Computed values

According to HSE06+D3, carbon dioxide (CO2) (R-3c, No. 167) (P = 2 GPa) has a calculated band gap of 8.55 eV.

According to PET-OMat-S (machine-learned potential), K2SnI6 (Fm-3m) has an atomic volume of 45.5 A^3/atom.

According to MACE-MPA-0 (machine-learned potential), Ru2VTi3Si4 (Amm2, No. 38) (+1.5% uniaxial strain parallel to [010]) (remark: doubtful: it relaxed to a cell whose proportions differ from the given one's by over 8%) has an atomic volume of 14.3 A^3/atom.

At the PET-OMat-S (machine-learned potential) level, Ni2PtGe4 (R-3m, No. 166) (-1.2% (0001) biaxial strain) shows an atomic volume of 15.4 A^3/atom.